{"formula": "Mn₃Co₃Bi₂", "sg": "P6̄m2", "xc": "DFT (r2SCAN)", "volume [Å³ per atom]": 17.2}
{"formula": "LiCuHgHfO₄", "sg": "P2/m", "case": "Ni(Cu) defect", "xc": "the study of a defect (r²SCAN, along one configuration coordinate)", "room-temperature width of the acceptor's emission band [eV]": 0.47, "defect's Huang-Rhys factor": 9.3}
{"formula": "Na₃Ge₃SbSi₂O₁₄", "sg": "P321", "xc": "derived from HSE06, and from the study of self-trapping (r²SCAN, with the carrier's self-interaction removed)", "computed band gap less the depth of the self-trapped hole's level [eV]": 1.27}
{"formula": "Sc₃Hf₂N₅", "sg": "R3̄m", "xc": "DFT (r2SCAN)", "volume [Å³ per atom]": 11.4}
{"formula": "Ba₃PbO", "sg": "Imma", "xc": "r²SCAN+rVV10", "density [g/cm³]": 6.50, "energy above competing phases [meV/atom]": -67, "cohesive energy [eV/atom]": 4.17, "states at Fermi level [per eV per atom]": 0.02}
{"formula": "NdAgCl₄", "sg": "I4₁/a", "case": "(211) slab", "xc": "r²SCAN+rVV10", "surface energy [J/m²]": 0.40}
{"formula": "Rb₆Al₃H₄F₁₁", "sg": "Pmmm", "xc": "DFT (r2SCAN)", "hole self-trapping energy [eV]": 1.34, "depth of the self-trapped hole's level [eV]": 3.18}
{"formula": "MgZnAlO₂(BO₃)", "sg": "Pmc2₁", "case": "(100) slab", "xc": "DFT (r2SCAN)", "surface energy [J/m²]": 1.17}